DFT results

We ran optB88-vdW//r2SCAN+rVV10 on bis(cyclopentadienyl)dihydridomolybdenum adsorbed on a full inhibitor layer of acetic acid (bound by AcOH + OH* → C2H3O2* + H2O; 3.4 per nm²), less one molecule per cell, on amorphous SiO2 with 4.1 OH per nm² (1.45 nm² cell) (remark: not checked against measurements; one patch of a glass that a learned potential made; the slab has a lower form) and found that its ΔE_ads for the molecularly adsorbed state (negative = stable) is -0.85 eV.
We ran r2SCAN+rVV10 on tetrakis(dimethylamido)hafnium adsorbed on a full inhibitor layer of benzotriazole (bound by benzotriazole + OH* → C6H4N3* + H2O; 4.2 per nm²) on amorphous HfO2 with 6.7 OH per nm² (1.19 nm² cell) (remark: not checked against measurements; one patch of a glass that a learned potential made) and found that its ΔE_ads for the molecularly adsorbed state (negative = stable) is -0.86 eV.
When W(CO)6 adsorbed on a full inhibitor layer of aniline (bound by aniline → C6H6N* + ½ H2; 4.5 per nm²), less one molecule per cell, on bare TiN(100) slab (1.78 nm² supercell) is calculated with optB88-vdW//r2SCAN+rVV10 (remark: not checked against measurements), the ΔE_ads for the molecularly adsorbed state (negative = stable) is -0.76 eV.
We ran optB88-vdW//r2SCAN+rVV10 on HfCl4 adsorbed on a full inhibitor layer of imidazole (bound by imidazole → C3H3N2* + ½ H2; 6.1 per nm²), less one molecule per cell, on bare tungsten(110) (1.48 nm² supercell) (remark: not checked against measurements; the inhibitors move aside, over an unknown barrier) and found that its ΔE_ads for the molecularly adsorbed state (negative = stable) is -1.27 eV.